Crystal	Case	Theory	Remark	Result
Al2O3 (amorphous)	reaction Al-O + HF → Al-F + H-O of one molecule with one Al-O bond, at one 1.79 Å bond picked as typical, with the attacked Al bonded to 4 O, and the leaving O to 3 Al at angles of 125° and 134° to the bond, in the product	r²SCAN+rVV10	a learned potential made the glass; other bonds change too; the molecule falls apart with no barrier; the attacked bond doesn't fully break	Al(attacked)–O(leaving) distance 2.20 angstrom; r(Al_attacked–F_molecule) 1.77 angstrom; distance between the F of the molecule and the transferred H 2.07 angstrom; leaving O–transferred H separation 1.00 angstrom
Al2SiO5 (amorphous)	reaction Al-O + H2O → Al-OH + H-O of one molecule with one Al-O bond, at one 1.7 Å bond picked for a low transition state and for a low product, with the attacked Al bonded to 4 O, and the leaving O to 2 Al at an angle of 126° to the bond, with the molecule beside it, before it reacts	r²SCAN+rVV10	a learned potential made the glass; other bonds change too	Al(attacked)–O(leaving) distance 1.73 angstrom; r(Al_attacked–O_molecule) 2.89 angstrom; distance between the O of the molecule and the transferred H 1.03 angstrom; leaving O–transferred H separation 1.55 angstrom
Zr2Al2O7 (amorphous)	reaction Al-O + NH3 → Al-NH2 + H-O of one molecule with one Al-O bond, at one 1.79 Å bond picked for a low product, with the attacked Al bonded to 4 O, and the leaving O to 2 Al and 1 Zr at angles of 112° and 135° to the bond, in the product	r²SCAN+rVV10	a learned potential made the glass; other bonds change too; the attacked bond doesn't fully break	Al(attacked)–O(leaving) distance 2.00 angstrom; r(Al_attacked–N_molecule) 1.93 angstrom; distance between the N of the molecule and the transferred H 2.73 angstrom; leaving O–transferred H separation 0.98 angstrom